First-principles data

Calculations on 4H-SiC:Sb (P63mc, [Sb] = 3.0×10²¹ cm⁻³, 6.25% of Si sites) (ordered array of neutral impurities on quasi-cubic (k) sites, 4 nearest-neighbor C, pure host's r2SCAN lattice, local symmetry 3m, spin-orbit coupling neglected) with LAK on r2SCAN geometries (remark: not checked against measurements; another form is close in energy, and other methods may prefer it) yield a valence-band shift ΔE$_v$ relative to the undoped crystal, aligned at the host cores of -0.096 eV, an unfolded weight at the valence band edge E$_v$ of 97 %, a Sb character of the VBM of 3.1 %, a ΔE$_C$ on doping (host-core aligned) of -0.270 eV, a fraction of spectral weight preserved at the conduction band edge of 97 % and a Sb contribution to the conduction band minimum of 18 %.

With LAK on r2SCAN geometries, we obtain for SiGe (F-43m) with Al on 6.25% of the Ge sites (1.5×10²¹ cm⁻³) (ordered alloy, periodic array of neutral dopants, at the undoped r2SCAN lattice, no spin-orbit coupling) (remark: not checked against measurements) a valence-band shift ΔE$_v$ relative to the undoped crystal, aligned at the host cores of 0.170 eV, an unfolded weight at the valence band edge E$_v$ of 95 %, an Al character of the VBM of 3.7 %, a ΔE$_C$ on doping (host-core aligned) of 0.095 eV, a fraction of spectral weight preserved at the conduction band edge of 98 % and an Al contribution to the conduction band minimum of 1.7 %.